crystal & space group & case & theory & remark & result & lab value \\
\hline
ordered Ga1.5Al0.5O3 & R3 & (0001) biaxial strain, ε∥ = +2%, ε⊥ = 0 & GFN1-xTB (tight binding) & - & elastic strain energy 8.771 meV per atom; mean in-plane stress (negative in compression) 6.523 GPa & - \\
Ti7NiSi8 & Pm & -2.25% isotropic strain within the (001) plane & DFT (PBEsol) & - & volume per atom 13.9 Å³/atom & - \\
CuCo7 & P4/mmm & - & DFT-LDA & - & net magnetic moment μ 1.38 μB per atom & - \\
ordered PdSe0.5Te0.5 & - & freestanding sheet & DFT-LDA & - & electronic density of states near the Fermi level (within about 0.2 eV) 1.014 states/eV per atom & - \\
tetragonal perovskite SrRuO3 & I4/mcm & - & DFT (PBEsol) & - & electronic density of states near the Fermi level (within about 0.2 eV) 0.512 states/eV per atom; spin polarization around the Fermi energy -23.15 %; largest atomic spin magnetic moment 1.208 μ_B & SrRuO3 (perovskite, Pnma): ordered moment = 1.4 μB (for Ru, neutron diffraction) \\
In2GaBSb4 & Pm & - & PET-OMat-S (machine-learned potential) & - & formation enthalpy 0.11 eV per atom & - \\
beta-quartz SiO2 & - & +1% isotropic strain within the (11-20) plane & DFT (PBE) & - & elastic strain energy 1.679 meV per atom; mean in-plane stress (negative in compression) 2.020 GPa & - \\
TiSiO4 & Cmmm & - & rigid-ion Morse (force field) & - & incompressibility 268 GPa & - \\
Hf2ZrSnO8 & Pmm2 & - & r2SCAN meta-GGA & - & volume per atom 11.3 Å³/atom & - \\
Pd2Si & Fm-3m & +0.5% biaxial strain in the (001) plane & DFT (PBEsol) & - & lowest q = 0 optical phonon frequency ν_opt (minus sign if imaginary) 189.9 cm⁻¹ & - \\
V2MnFe & P4/mmm & - & vdW-DF-C09 & doubtful: it includes the strain energy of another functional's geometry & formation enthalpy -0.26 eV per atom & - \\
wurtzite InN & P63mc & -2.25% biaxial strain in the (0001) plane, other dimensions held & PBE0 & - & calculated smallest direct gap 1.542 eV & unstrained InN (P63mc): band gap = 0.7 eV (300 K, direct) \\
LaZn3B & Pm-3m & 4 GPa & DFT (PBE) & - & volume per atom 16.8 Å³/atom & - \\
TiTaNbRu3 & Amm2 & -3.6% isotropic strain within the (010) plane & PET-OMAD-S (machine-learned potential) & - & volume per atom 14.5 Å³/atom & - \\
LiInW2O8 & C2/c & strained +4.5% in shear between [100] and [010] & DFT (PBEsol) & - & elastic strain energy 2.752 meV per atom; shear stress component 1.693 GPa & - \\
PbBi2Se4 & - & freestanding sheet & revPBE+D3 & - & average in-plane Young's modulus Y2D 80.00 N/m & - \\
Ru3HgC & Pm-3m & - & DFT (PBE) & - & spin polarization around the Fermi energy -26.89 %; G_VRH 105.3 GPa; Hill Young's modulus EH 274.2 GPa; second-order elastic constant C11 433.4 GPa; second-order elastic constant C12 129.8 GPa; second-order elastic constant C44 82.12 GPa & - \\
IrNi3Ge2Si2 & Pm & - & DFT (PBEsol) & - & formation enthalpy -0.49 eV per atom & - \\
GePb3C3Sn & Pmm2 & -2.25% axial strain in the [100] direction & r2SCAN meta-GGA & doubtful & elastic strain energy 3.977 meV per atom & - \\
B4AsN3 & P-43m & - & DFT (PBEsol) & - & effective mass of electrons 0.30 mₑ & - \\
2H-CuGaO2 & - & -0.8% isotropic strain within the (0001) plane & AM05 & - & elastic strain energy 1.126 meV per atom; mean in-plane stress (negative in compression) -2.034 GPa & - \\
Sr2MnFeO6 & Fm-3m & 7.5 GPa & DFT (PBEsol) & - & electronic density of states near the Fermi level (within about 0.2 eV) 0.328 states/eV per atom; spin polarization around the Fermi energy 37.71 %; largest atomic spin magnetic moment 2.841 μ_B & - \\
Rh5B4 & P63/mmc & - & RPBE & - & calculated energy band gap 0.00 eV & - \\
ThRh2Si2 & I4/mmm & (100) biaxial strain, ε∥ = +2.4%, ε⊥ = 0 & r2SCAN meta-GGA & - & nearest-neighbor distance averaged over all atoms 2.589 Å; d_min(Si–first shell) 2.435 Å; longest center-to-vertex distance in the Si coordination polyhedron 2.572 Å & - \\